Calculated properties

amorphous SiO2 surface with 4.1 OH nm⁻², etch step (*O)2SiF2 + HCl(g) → (*O)SiClF2 + *OH (HCl breaking the Si-O back bond; once the site has reacted with 1 HF), four-coordinate silicon site, initial bond distances 1.57 and 1.58 Å to fluorine, 1.59 and 1.61 Å to oxygen, 1.45 nm² cell | HSE06-D3(BJ)//r2SCAN+rVV10 (remark: not checked against measurements; one patch of a glass that a learned potential made; one site of one small amorphous model; the surface is metastable, as it has a lower form) | E_ads before reaction (negative = bound) -0.45 eV | energy change from the separated reactants to the product -0.03 eV | reaction energy relative to the separated reactants, at the most favorable site found -0.11 eV
Si(100)-(2×1), with one F on each dimer atom, etch step (*O)(*Si)(*SiF)SiF + HF(g) → (*O)(*SiF)SiF2 + *SiH (HF breaking the Si-Si back bond; O inserted in one of its back bonds), 1.18 nm² cell | RPBE//r2SCAN+rVV10 (remark: not checked against measurements) | adsorption energy E_ads before reaction (negative = exothermic) -0.02 eV | E_rxn (product minus isolated reactants) -0.93 eV